Relaxed structures from a DFT study of the reaction Se-Se + H2O → Se-OH + H-Se of one molecule with one Se-Se bond in amorphous As2Se3

They can include metastable forms, forms that only their symmetry keeps from distorting, and reference structures, such as a clean host or a free molecule. Many lattices were held, and may come from another functional. Learned potentials proposed many of the starting structures, and made any amorphous part.

A cell of the film with the gas or its products, at a minimum along the reaction's path (42 As, 2 H, 1 O and 63 Se atoms), relaxed in r2SCAN+rVV10:
108
Lattice="14.9012 -0.2211 -0.0206 -0.2177 14.3998 -0.0265 -0.032 -0.0269 14.0221" pbc="T T T"
Se 13.159 8.635 -0.003
As 11.006 9.795 0.215
Se 1.729 12.053 0.265
As 5.694 6.132 0.512
As 12.355 3.548 0.608
As 4.63 1.256 0.765
As 2.095 4.217 0.967
As 1.1 0.598 1.081
As 9.402 5.365 1.315
Se 1.307 6.481 1.511
Se 13.561 11.946 1.827
Se 6.366 10.741 1.924
Se 0.57 2.811 2.152
Se 4.121 3.777 2.333
Se 9.54 7.544 2.369
Se 8.337 2.546 2.501
As 4.006 10.535 2.469
As 8.728 12.658 2.526
Se 3.432 0.063 2.813
Se 10.853 13.898 2.79
As 7.201 7.53 2.922
As -0.154 10.305 2.891
As 6.678 0.952 3.128
Se 12.661 8.939 3.166
Se 4.091 8.343 3.493
As 10.543 2.771 3.561
As 13.272 6.615 3.6
Se 0.776 6.949 3.756
Se 9.364 10.7 3.839
As 3.37 2.12 4.011
As 7.135 9.796 4.001
Se 14.759 0.183 4.304
Se 7.452 13.565 4.338
Se 13.543 3.543 4.526
Se 3.879 11.553 4.661
Se 10.835 0.704 4.819
As 7.352 6.01 4.945
Se 5.58 1.929 5.04
Se 0.186 11.382 5.033
As 13.206 12.69 5.014
Se 10.058 4.363 5.287
Se 5.09 6.254 5.691
As 4.254 9.398 5.708
As 13.813 1.619 5.943
Se 12.862 6.743 5.972
Se 8.701 7.627 6.227
As 12.274 4.46 6.35
Se 1.971 9.134 6.49
Se 11.93 9.909 6.641
Se 1.143 2.379 6.894
As 4.934 4.249 7.118
Se 2.013 5.533 7.114
Se 2.407 13.521 7.089
As 8.52 0.976 7.197
Se 13.195 13.274 7.376
Se 7.304 3.936 7.537
Se 9.161 13.125 7.59
Se 5.692 11.78 7.672
As 13.65 10.938 8.001
Se 10.313 2.279 8.12
As 7.319 8.129 8.13
As 0.459 4.155 8.366
As 2.198 7.626 8.363
As 11.019 9.071 8.71
As 1.291 0.203 8.794
Se 8.741 9.962 8.792
As 3.92 12.829 8.841
O 11.187 5.503 8.887
H 10.269 5.814 9.007
Se -0.124 7.874 8.964
Se 6.966 0.764 9.069
H 11.732 6.239 9.204
As 7.383 12.835 9.151
Se 4.687 5.198 9.316
Se 3.065 1.666 9.678
As 2.586 10.902 9.653
As 6.96 4.613 9.856
Se 13.248 1.498 10.007
Se 8.115 6.752 9.956
Se 12.208 10.75 9.961
As 10.866 1.072 10.134
Se 0.877 12.455 10.328
Se 1.54 3.294 10.388
As 12.934 3.746 10.907
As 0.368 8.772 11.18
As 10.535 3.149 11.524
Se 4.045 10.858 11.619
As 4.062 7.539 11.795
As 9.313 12.09 11.813
Se 13.23 7.541 11.916
As 6.399 -0.035 12.069
Se 1.714 6.974 12.088
Se 9.937 8.813 12.297
Se 4.614 5.27 12.456
As 2.99 12.91 12.475
Se 8.079 10.184 12.711
Se 6.206 2.152 12.847
Se 14.079 3.603 13
Se 8.348 13.96 13.005
Se 14.194 0.003 13.363
Se 2.581 1.445 13.433
Se 7.804 5.661 13.528
As 14.269 12.034 13.492
Se 11.107 12.128 13.466
Se 10.887 1.942 13.554
Se 11.262 5.567 13.877
Se 4.997 8.377 13.871
Se 4.96 13.224 13.981

A cell of the film with the gas or its products, at a minimum along the reaction's path (42 As, 2 H, 1 O and 63 Se atoms), relaxed in r2SCAN+rVV10:
108
Lattice="14.9012 -0.2211 -0.0206 -0.2177 14.3998 -0.0265 -0.032 -0.0269 14.0221" pbc="T T T"
As 11.054 9.796 0.108
As 12.319 3.69 0.317
As 5.668 6.095 0.409
Se 1.608 12.25 0.37
H 13.373 8.158 0.477
As 4.555 1.354 0.717
As 2.034 4.338 0.916
As 1.029 0.787 1.193
As 9.384 5.426 1.171
Se 1.22 6.597 1.458
Se 6.281 10.754 1.793
Se 13.427 11.907 1.877
Se 0.489 3.027 2.159
Se 8.444 2.489 2.31
Se 4.078 3.919 2.274
Se 9.474 7.58 2.257
As 3.939 10.579 2.428
As 8.663 12.666 2.39
Se 10.816 13.845 2.698
Se 3.474 0.198 2.806
As 7.135 7.55 2.799
As 14.66 10.008 2.8
As 6.683 1.037 2.97
Se 12.575 8.839 3.058
As 10.616 2.691 3.44
Se 4.034 8.376 3.421
As 13.203 6.548 3.543
Se 0.701 6.957 3.73
Se 9.31 10.719 3.699
As 7.086 9.814 3.866
As 3.421 2.273 3.991
Se 7.364 13.601 4.177
Se 14.777 0.155 4.323
Se 3.935 11.585 4.629
Se 10.824 0.64 4.733
Se 13.574 3.511 4.658
As 7.342 6.05 4.817
Se 5.678 2.102 4.893
Se 0.146 11.267 4.981
As 13.213 12.635 4.966
Se 10.032 4.305 5.104
Se 5.095 6.249 5.608
As 4.361 9.418 5.628
Se 12.764 6.711 5.91
As 13.844 1.54 6.015
Se 8.663 7.7 6.071
As 12.148 4.449 6.325
Se 2.112 9.163 6.489
Se 11.979 9.838 6.593
Se 1.181 2.291 6.924
As 8.477 0.934 6.999
Se 2.162 5.453 7.001
As 5.007 4.248 7.05
Se 2.291 13.388 7.161
Se 13.14 13.216 7.335
Se 7.394 3.903 7.391
Se 9.012 13.033 7.388
Se 5.562 11.585 7.828
Se 10.346 2.106 8.03
As 13.651 10.901 7.975
As 7.393 8.026 8.1
As 0.576 4.163 8.321
As 2.336 7.556 8.264
Se -0.018 7.643 8.659
As 11.029 8.989 8.65
Se 8.765 9.905 8.738
As 1.229 0.163 8.846
Se 6.867 0.748 8.824
As 3.805 12.728 8.931
As 7.325 12.844 9.057
Se 4.858 5.194 9.254
H 12.116 6.072 9.464
Se 3.075 1.556 9.696
As 7.14 4.545 9.72
Se 8.395 6.613 9.769
As 2.438 10.85 9.794
Se 12.191 10.679 9.915
As 10.298 0.882 10.126
O 12.716 5.724 10.147
Se 1.629 3.274 10.35
Se 0.741 12.438 10.418
Se 12.617 0.458 10.572
As 12.793 2.922 10.568
As 0.124 8.405 10.934
As 10.41 3.113 11.295
Se 12.894 7.091 11.421
As 3.849 7.43 11.759
Se 3.856 10.861 11.781
As 9.213 12.087 11.828
As 6.325 -0.003 12.029
Se 1.52 6.716 12.001
Se 9.894 8.87 12.191
Se 4.567 5.208 12.377
As 2.862 12.983 12.514
Se 13.928 3.572 12.575
Se 6.171 2.195 12.742
Se 8.012 10.168 12.715
Se 8.261 13.979 13.003
Se 2.458 1.547 13.448
Se 7.784 5.759 13.385
Se 13.297 9.122 13.402
Se 10.639 2.174 13.485
Se 10.991 12.137 13.516
Se 14.025 0.23 13.633
As 14.175 12.267 13.582
Se 11.252 5.807 13.773
Se 4.813 8.302 13.814
Se 4.867 13.325 13.977

A cell of the film after the gas was taken out (42 As and 63 Se atoms), relaxed in r2SCAN+rVV10:
105
Lattice="14.9012 -0.2211 -0.0206 -0.2177 14.3998 -0.0265 -0.032 -0.0269 14.0221" pbc="T T T"
Se 13.135 8.616 0.028
Se 5.007 13.272 -0.022
As 10.984 9.781 0.232
Se 1.743 12.073 0.264
As 12.343 3.672 0.536
As 5.617 6.153 0.55
As 4.625 1.272 0.761
As 2.051 4.225 0.962
As 1.086 0.605 1.069
As 9.365 5.384 1.277
Se 1.258 6.49 1.498
Se 13.592 11.992 1.824
Se 6.347 10.743 1.936
Se 0.502 2.823 2.118
Se 4.072 3.797 2.337
Se 9.512 7.564 2.337
Se 8.373 2.495 2.448
As 3.989 10.549 2.492
As 8.717 12.645 2.545
Se 3.423 0.074 2.805
Se 10.86 13.85 2.83
As 7.175 7.536 2.908
As -0.153 10.334 2.885
As 6.674 0.958 3.111
Se 12.637 9.006 3.154
As 10.567 2.717 3.528
Se 4.056 8.348 3.499
As 13.208 6.667 3.556
Se 0.709 6.96 3.741
Se 9.334 10.695 3.874
As 3.359 2.125 4.012
As 7.107 9.786 4.015
Se 14.741 0.205 4.332
Se 7.429 13.576 4.339
Se 13.573 3.561 4.609
Se 3.892 11.55 4.694
Se 10.835 0.686 4.841
As 7.34 6.012 4.921
Se 5.581 1.963 5.015
Se 0.22 11.406 5.021
As 13.221 12.692 5.053
Se 10.047 4.355 5.2
Se 5.071 6.221 5.65
As 4.254 9.383 5.722
Se 12.806 6.791 5.931
As 13.825 1.617 6.008
Se 8.673 7.66 6.174
As 12.216 4.517 6.328
Se 1.972 9.141 6.519
Se 12.004 9.907 6.644
Se 1.167 2.378 6.928
As 4.941 4.26 7.143
Se 2.028 5.549 7.136
Se 2.438 13.523 7.111
As 8.517 0.957 7.192
Se 13.242 13.271 7.413
Se 7.317 3.897 7.485
Se 9.169 13.102 7.567
Se 5.71 11.736 7.695
As 13.706 10.927 8.026
Se 10.328 2.246 8.131
As 7.416 8.044 8.201
As 0.501 4.158 8.402
As 2.201 7.639 8.396
As 11.095 9.01 8.702
As 1.337 0.213 8.82
Se 8.825 9.908 8.799
As 3.949 12.81 8.86
Se -0.126 7.855 8.977
Se 6.974 0.729 9.067
As 7.412 12.803 9.151
Se 4.808 5.279 9.317
Se 3.119 1.674 9.693
As 2.603 10.896 9.681
As 7.069 4.58 9.814
Se 8.376 6.611 9.875
Se 13.249 1.512 10.006
Se 12.254 10.71 9.968
As 10.89 0.987 10.115
Se 1.6 3.303 10.413
Se 0.91 12.464 10.356
As 12.783 3.757 10.836
As 0.321 8.778 11.192
As 10.449 3.02 11.548
Se 4.07 10.868 11.642
As 4.005 7.545 11.822
As 9.327 12.084 11.817
Se 13.178 7.558 11.926
As 6.415 -0.032 12.077
Se 1.66 6.98 12.117
Se 9.923 8.809 12.304
Se 4.568 5.282 12.484
As 3.011 12.925 12.478
Se 8.069 10.192 12.708
Se 6.214 2.159 12.842
Se 14.02 3.724 12.88
Se 8.375 13.969 12.998
Se 14.198 -0.003 13.337
Se 2.573 1.457 13.43
Se 7.709 5.659 13.543
As 14.28 12.032 13.486
Se 11.114 12.113 13.477
Se 10.942 1.923 13.606
Se 11.121 5.578 13.713
Se 4.942 8.399 13.89

A cell of the film with the gas or its products, at a minimum along the reaction's path (42 As, 2 H, 1 O and 63 Se atoms), relaxed in r2SCAN+rVV10:
108
Lattice="14.5359 -0.3876 0.4641 -0.3827 14.5631 0.4318 0.491 0.4593 14.5734" pbc="T T T"
As 11.459 2.045 0.45
Se 4.549 5.913 0.432
As 1.258 10.203 0.603
Se 1.372 1.579 0.753
As 2.406 14.204 0.773
As 7.273 1.086 1.214
Se 1.375 7.872 1.266
Se 11.382 6.675 1.531
As 6.493 12.047 1.476
Se 8.775 12.838 1.623
As 5.819 8.551 2.013
Se 5.895 2.888 2.055
As 12.916 4.953 2.328
As 12.707 8.586 2.306
Se 2.649 11.055 2.396
As 9.197 3.709 2.504
Se 1.909 4.78 2.599
Se 7.674 7.074 2.566
Se 10.857 10.153 2.628
Se 5.473 13.924 2.62
As 4.222 5.46 2.778
As 12.632 11.863 2.827
As 2.187 2.328 2.877
Se 8.74 1.404 3.11
Se 11.448 3.344 3.376
Se 6.324 10.513 3.353
Se 4.109 7.77 3.539
Se 11.659 13.848 3.732
Se 0.137 2.175 4.123
As 1.047 10.998 4.189
Se 13.387 8.005 4.533
Se 0.97 13.38 4.688
As 6.992 6.527 4.824
As 11.378 6.914 5.314
Se 8.693 4.915 5.405
Se 9.085 11.642 5.444
As 1.056 3.95 5.527
Se 8.133 8.471 5.723
Se 2.604 10.249 5.891
As 4.575 12.765 5.854
Se 3.154 2.783 6.081
Se 12.507 4.905 6.081
As 12.055 13.827 6.134
Se 6.565 14.154 6.097
Se 10.196 0.108 6.212
As 11.298 11.464 6.406
Se 1.126 6.958 6.594
Se 5.727 10.925 6.918
Se 10.401 2.255 7.114
Se 4.576 6.155 7.084
As 1.069 13.477 7.081
As 7.679 12.372 7.258
Se 11.201 7.864 7.538
Se 13.87 9.74 7.569
Se 8.257 5.363 7.666
Se 3.377 13.859 7.659
As 1.423 11.135 7.773
As 8.806 7.743 7.894
Se 5.555 2.353 8.149
Se 14.454 3.16 8.074
As 13.69 5.455 8.104
As 2.578 6.533 8.419
As 3.261 3.132 8.466
As 5.696 7.486 8.754
Se 10.967 11.859 8.755
Se 3.575 8.701 9.056
H 5.19 11.445 9.138
Se 1.786 1.279 9.286
As 10.424 1.936 9.532
As 12.447 10.044 9.492
Se 7.267 14.323 9.728
Se 11.386 4.161 9.778
O 5.337 11.473 10.108
Se 5.595 5.573 10.212
As 6.516 1.67 10.25
Se 8.475 3.108 10.344
As 7.843 10.791 10.443
H 4.471 11.325 10.546
Se 0.355 4.761 10.841
Se 14.008 11.399 10.853
As 1.495 9.088 11.1
As 1.066 2.485 11.311
As 3.935 0.796 11.627
Se 9.923 10.125 11.555
Se 8.917 6.59 11.693
As 7.194 12.929 11.677
Se 3.33 3.173 11.77
Se 2.515 11.243 11.804
As 12.534 4.276 11.947
Se 12.51 12.874 11.884
Se 6.577 9.439 12.018
Se 2.868 7.516 12.223
As 6.613 6.2 12.293
Se 12.211 2.007 12.639
Se 9.255 13.802 12.552
Se 6.75 3.887 12.951
As 8.659 8.638 12.984
Se 14.261 8.451 13.267
Se 1.659 14.38 13.285
Se 5.28 0.735 13.665
Se 3.687 10.738 13.739
As 1.096 7.185 13.864
As 12.061 11.653 13.943
As 9.551 12.033 14.135
As 5.032 3.934 14.659
Se 10.09 4.017 14.706
Se 13.786 4.073 14.916
Se 13.01 13.429 15.25

A cell of the film with the gas or its products, at a minimum along the reaction's path (42 As, 2 H, 1 O and 63 Se atoms), relaxed in r2SCAN+rVV10:
108
Lattice="14.5359 -0.3876 0.4641 -0.3827 14.5631 0.4318 0.491 0.4593 14.5734" pbc="T T T"
Se 4.614 5.917 0.402
As 11.529 2.152 0.489
As 1.834 10.359 0.613
Se 1.347 1.536 0.677
As 2.379 14.142 0.782
As 7.285 1.096 1.207
Se 1.463 8.027 1.238
As 6.512 12.039 1.539
Se 8.778 12.906 1.522
Se 11.445 6.762 1.611
Se 5.915 2.895 2.066
As 5.953 8.539 2.068
As 12.968 5.015 2.354
As 12.767 8.674 2.372
As 9.22 3.741 2.506
Se 1.94 4.777 2.499
Se 7.722 6.972 2.608
Se 10.876 10.208 2.574
Se 3.018 11.035 2.601
Se 5.477 13.952 2.629
As 4.258 5.453 2.741
As 2.168 2.322 2.787
As 12.63 11.929 2.759
Se 8.798 1.417 3.071
Se 11.481 3.387 3.359
Se 6.603 10.475 3.41
Se 4.17 7.753 3.53
Se 11.624 13.85 3.742
Se 0.106 2.187 4.016
As 1.166 10.928 4.111
Se 13.346 8.209 4.665
Se 0.843 13.28 4.699
As 6.991 6.404 4.845
As 11.352 7.04 5.379
As 1.05 3.917 5.452
Se 8.744 4.864 5.453
Se 9.258 11.424 5.605
Se 8.069 8.381 5.727
As 4.758 12.551 5.849
Se 2.613 10.185 5.87
Se 6.716 13.994 5.931
Se 3.084 2.653 6.026
Se 12.46 4.983 6.062
As 12.116 13.838 6.123
Se 10.242 0.103 6.162
Se 1.101 6.957 6.495
As 11.49 11.45 6.514
Se 4.516 5.988 7.004
Se 10.462 2.231 7.098
As 1.148 13.422 7.056
Se 5.883 10.919 7.239
As 7.847 12.381 7.323
Se 3.482 13.793 7.53
Se 11.152 7.977 7.598
Se 8.31 5.319 7.714
As 1.547 11.096 7.791
As 8.762 7.728 7.92
Se 13.952 9.602 7.936
Se 14.439 3.159 7.999
Se 5.512 2.323 8.094
As 13.703 5.467 8.054
As 2.542 6.503 8.327
As 3.196 3.053 8.4
As 5.709 7.267 8.672
Se 11.14 11.986 8.824
Se 3.639 8.634 8.874
Se 1.756 1.184 9.211
H 4.254 11.812 9.363
As 10.441 1.876 9.502
Se 6.92 14.187 9.672
Se 11.353 4.102 9.779
As 12.682 10.344 9.819
As 6.397 1.633 10.216
Se 5.457 5.42 10.18
As 7.737 10.774 10.181
Se 8.434 2.97 10.327
O 4.332 11.411 10.255
Se 0.382 4.632 10.793
As 1.651 9.214 10.815
Se 14.164 11.965 10.937
Se 2.694 11.503 11.054
As 1.032 2.34 11.251
Se 9.733 10.058 11.338
Se 8.82 6.514 11.538
Se 6.353 9.293 11.546
As 3.929 0.658 11.631
As 6.993 12.777 11.605
Se 3.281 3.014 11.778
As 12.566 4.245 11.909
Se 12.281 13.06 11.858
As 6.544 6.076 12.214
Se 2.895 7.697 12.162
Se 9.047 13.727 12.416
Se 12.221 2.021 12.689
As 8.366 8.59 12.714
H 3.758 11.033 12.796
Se 6.746 3.806 12.953
Se 14.608 9.209 13.183
Se 1.675 14.186 13.291
Se 5.263 0.645 13.674
As 1.04 7.65 13.753
As 11.986 11.763 13.883
Se 4.445 10.699 14.119
As 9.466 12.045 14.078
As 5.044 3.938 14.673
Se 10.135 4.089 14.713
Se 13.849 4.185 14.911
Se 12.892 13.537 15.214

A cell of the film after the reaction (42 As, 2 H, 1 O and 63 Se atoms), relaxed in r2SCAN+rVV10:
108
Lattice="14.5359 -0.3876 0.4641 -0.3827 14.5631 0.4318 0.491 0.4593 14.5734" pbc="T T T"
Se 4.6 5.918 0.397
As 11.52 2.155 0.474
As 1.673 10.424 0.461
Se 1.307 1.631 0.645
As 2.349 14.236 0.828
Se 1.529 8.097 1.119
As 7.29 1.103 1.218
As 6.477 12.034 1.535
Se 8.751 12.871 1.496
Se 11.395 6.777 1.583
Se 5.921 2.903 2.071
As 5.917 8.551 2.097
As 12.933 5.045 2.321
As 12.748 8.668 2.339
Se 2.951 11.106 2.404
As 9.209 3.744 2.498
Se 1.868 4.867 2.492
Se 7.696 6.988 2.591
Se 10.875 10.205 2.589
Se 5.482 13.956 2.641
As 4.199 5.465 2.735
As 2.124 2.414 2.754
As 12.619 11.94 2.759
Se 8.799 1.424 3.085
Se 11.475 3.409 3.347
Se 6.559 10.487 3.425
Se 4.143 7.754 3.554
Se 11.59 13.848 3.739
Se 0.096 2.198 4.024
As 1.166 10.952 4
Se 13.375 8.155 4.608
Se 0.823 13.287 4.63
As 6.989 6.409 4.838
Se 8.744 4.868 5.439
As 11.369 7.028 5.356
As 1.033 3.934 5.459
Se 9.26 11.398 5.645
Se 8.076 8.386 5.709
Se 2.633 10.192 5.74
As 4.781 12.531 5.803
Se 6.746 13.961 5.934
Se 3.087 2.698 6.023
Se 12.464 4.974 6.064
As 12.117 13.835 6.112
Se 10.241 0.07 6.195
Se 1.113 6.952 6.491
As 11.509 11.444 6.513
Se 4.541 5.983 7.033
As 1.178 13.42 6.985
Se 10.429 2.219 7.088
Se 5.852 10.917 7.275
As 7.836 12.352 7.36
Se 3.502 13.861 7.395
Se 11.175 7.989 7.566
Se 8.325 5.33 7.7
As 1.618 11.095 7.696
As 8.784 7.738 7.899
Se 14 9.63 7.875
Se 14.437 3.169 8.009
Se 5.513 2.328 8.102
As 13.703 5.479 8.054
As 2.546 6.506 8.331
As 3.197 3.063 8.405
As 5.712 7.288 8.69
Se 11.195 11.987 8.826
Se 3.628 8.645 8.859
Se 1.758 1.187 9.197
As 10.432 1.882 9.494
H 4.388 11.625 9.465
Se 6.947 14.192 9.679
Se 11.356 4.105 9.76
As 12.756 10.341 9.788
As 6.401 1.631 10.22
Se 5.469 5.452 10.211
As 7.703 10.747 10.237
Se 8.43 2.982 10.321
O 4.36 11.362 10.409
Se 0.377 4.637 10.79
As 1.614 9.254 10.78
Se 14.229 11.971 10.916
Se 2.635 11.549 11.003
As 1.028 2.34 11.235
Se 9.778 10.061 11.272
Se 8.865 6.484 11.515
As 7.009 12.793 11.621
As 3.923 0.66 11.662
Se 6.435 9.284 11.729
Se 3.275 3.016 11.774
As 12.558 4.25 11.896
Se 12.331 13.047 11.86
Se 2.875 7.703 12.075
As 6.591 6.098 12.23
Se 9.101 13.7 12.383
Se 12.209 2.025 12.675
As 8.531 8.565 12.73
Se 6.751 3.812 12.949
Se 14.536 9.114 13.146
Se 1.664 14.214 13.342
Se 5.25 0.682 13.707
As 1.059 7.604 13.696
Se 4.183 10.893 13.733
As 12.009 11.754 13.88
As 9.48 12.018 14.047
As 5.054 3.939 14.672
Se 10.11 4.071 14.704
H 4.928 10.08 14.731
Se 13.818 4.212 14.884
Se 12.867 13.547 15.215

A cell of the film after the gas was taken out (42 As and 63 Se atoms), relaxed in r2SCAN+rVV10:
105
Lattice="14.5359 -0.3876 0.4641 -0.3827 14.5631 0.4318 0.491 0.4593 14.5734" pbc="T T T"
As 11.475 2.113 0.513
Se 4.53 5.911 0.458
As 1.544 10.384 0.525
Se 1.282 1.608 0.691
As 2.302 14.2 0.85
Se 1.49 8.054 1.212
As 7.233 1.09 1.257
Se 8.702 12.877 1.53
As 6.436 12.019 1.569
Se 11.354 6.73 1.66
Se 5.862 2.891 2.106
As 5.833 8.553 2.115
As 12.901 4.994 2.378
As 12.704 8.64 2.376
Se 2.995 11.065 2.375
As 9.175 3.728 2.529
Se 1.842 4.819 2.567
Se 7.621 6.99 2.604
Se 10.813 10.166 2.592
Se 5.436 13.936 2.683
As 2.102 2.361 2.812
As 4.169 5.453 2.8
As 12.562 11.891 2.825
Se 8.74 1.415 3.123
Se 11.432 3.355 3.381
Se 6.547 10.466 3.444
Se 4.102 7.747 3.62
Se 11.541 13.81 3.792
As 1.244 10.834 4.023
Se 14.612 1.746 4.543
Se 0.724 13.155 4.542
Se 13.332 8.208 4.664
As 6.952 6.421 4.868
As 11.33 7.072 5.405
As 0.957 3.933 5.484
Se 8.722 4.894 5.455
Se 8.04 8.408 5.725
Se 9.261 11.365 5.726
As 4.832 12.446 5.835
Se 2.658 10.201 5.889
Se 6.753 13.936 5.939
Se 3.073 2.811 6.04
Se 12.405 4.998 6.093
Se 10.23 0.093 6.234
As 12.097 13.835 6.156
Se 1.084 6.912 6.519
As 11.505 11.447 6.582
As 1.178 13.506 6.858
Se 10.397 2.243 7.127
Se 4.511 5.999 7.053
Se 3.499 13.984 7.164
As 7.851 12.384 7.418
Se 5.869 10.961 7.476
Se 11.149 8.015 7.62
Se 8.3 5.364 7.719
As 1.604 11.255 7.759
As 8.747 7.773 7.92
Se 14.068 9.664 7.922
Se 14.371 3.154 8.039
Se 5.48 2.343 8.129
As 13.657 5.468 8.084
As 3.162 3.07 8.442
As 2.521 6.478 8.361
As 5.662 7.331 8.713
Se 3.574 8.633 8.938
Se 11.215 11.985 8.899
Se 1.732 1.174 9.19
As 10.38 1.912 9.536
Se 6.982 14.256 9.686
Se 11.317 4.13 9.815
As 12.74 10.277 9.814
As 6.375 1.657 10.25
Se 5.442 5.466 10.22
As 7.814 10.801 10.198
Se 8.386 3.031 10.349
Se 0.35 4.608 10.826
As 1.716 9.386 11.043
Se 14.245 11.802 11.003
As 0.995 2.304 11.243
Se 9.79 10.054 11.379
Se 8.794 6.53 11.581
Se 6.381 9.353 11.564
Se 3.202 11.275 11.611
As 7.085 12.831 11.603
As 3.884 0.619 11.685
Se 3.241 2.98 11.791
As 12.537 4.231 11.943
Se 12.448 13.015 11.915
Se 2.753 7.556 12.146
As 6.511 6.116 12.264
Se 9.148 13.746 12.415
Se 12.174 2.002 12.707
As 8.38 8.615 12.744
Se 6.701 3.839 12.994
Se 14.53 9.114 13.303
Se 1.616 14.195 13.361
Se 5.207 0.639 13.731
Se 4.012 10.69 13.697
As 0.976 7.547 13.822
As 12.002 11.737 13.94
As 9.473 12.042 14.071
As 4.994 3.937 14.712
Se 10.075 4.041 14.734
Se 13.781 4.162 14.938
Se 12.865 13.516 15.287

A cell of the film after the reaction (42 As, 2 H, 1 O and 63 Se atoms), relaxed in r2SCAN+rVV10:
108
Lattice="14.5359 -0.3876 0.4641 -0.3827 14.5631 0.4318 0.491 0.4593 14.5734" pbc="T T T"
Se 4.575 5.974 0.452
As 1.409 10.262 0.451
Se 1.291 1.718 0.671
Se 12.35 13.18 0.808
As 2.279 14.303 0.779
Se 1.465 7.949 1.193
As 7.239 1.125 1.314
Se 11.341 6.763 1.493
As 6.366 12.132 1.69
Se 8.653 12.944 1.683
Se 5.945 3.006 2.116
As 5.811 8.685 2.123
As 12.939 5.09 2.238
As 12.703 8.678 2.177
Se 2.829 11.097 2.244
As 9.238 3.786 2.481
Se 7.683 7.188 2.53
Se 10.841 10.223 2.521
Se 1.874 4.882 2.586
As 2.151 2.426 2.785
As 4.203 5.514 2.791
As 12.629 11.9 2.831
Se 5.407 14.05 2.813
Se 8.799 1.488 3.133
Se 11.524 3.411 3.256
Se 4.129 7.799 3.624
Se 6.345 10.58 3.559
Se 11.66 13.829 3.849
Se 0.131 2.185 4.063
As 1.302 11.021 4.108
Se 13.398 8.212 4.429
Se 1.359 13.386 4.61
As 7.01 6.493 4.753
As 11.426 7.02 5.168
Se 8.822 4.995 5.316
As 1.081 3.904 5.507
Se 7.983 8.485 5.738
Se 9.209 11.528 5.805
Se 12.593 5.026 5.934
Se 2.783 10.189 5.855
Se 3.076 2.587 6.109
Se 10.353 0.177 6.242
As 12.198 13.841 6.212
Se 6.737 14.159 6.241
As 4.836 12.644 6.272
Se 1.278 6.901 6.45
As 11.491 11.471 6.54
Se 10.523 2.361 7.043
Se 4.651 5.976 7.01
As 1.175 13.394 7.006
Se 11.192 7.95 7.385
Se 8.365 5.339 7.591
Se 14.031 9.532 7.612
As 7.996 12.613 7.608
As 1.564 11.051 7.717
As 8.82 7.739 7.846
Se 6.037 11.131 7.774
Se 3.385 13.798 7.859
Se 14.409 3.23 8.03
As 13.765 5.565 7.969
Se 5.531 2.326 8.175
As 2.685 6.517 8.323
As 3.24 3.136 8.439
As 5.849 7.336 8.615
Se 3.792 8.656 8.892
Se 11.378 11.83 8.909
Se 1.742 1.364 9.385
As 10.595 2.075 9.451
As 12.598 9.786 9.518
Se 11.327 4.366 9.697
O 0.119 12.7 9.741
Se 6.362 14.068 9.935
Se 5.708 5.475 10.136
H 13.899 12.935 10.192
As 6.393 1.728 10.341
Se 8.509 2.964 10.34
As 7.855 10.928 10.325
Se 0.367 4.956 10.751
As 1.83 9.008 10.975
Se 14.058 10.846 11.114
As 1.011 2.691 11.34
Se 6.432 9.317 11.486
Se 9.842 10.218 11.565
Se 2.887 11.175 11.586
As 3.872 0.959 11.663
Se 8.953 6.654 11.715
Se 3.273 3.336 11.838
As 12.537 4.588 11.844
As 6.893 12.733 11.869
Se 12.104 13.638 12.126
As 6.631 6.18 12.232
Se 3.184 7.474 12.212
Se 12.189 2.318 12.491
H 13.539 13.821 12.464
Se 8.865 13.912 12.55
As 8.395 8.723 12.827
Se 6.803 3.915 12.995
Se 14.536 8.4 13.117
Se 1.62 14.414 13.251
Se 3.874 10.736 13.63
Se 5.196 0.827 13.736
As 1.362 7.175 13.785
As 11.884 12.002 13.908
As 9.361 12.195 14.171
As 5.082 3.994 14.704
Se 10.076 4.099 14.674
Se 13.807 4.276 14.784
As 12.003 2.674 14.914
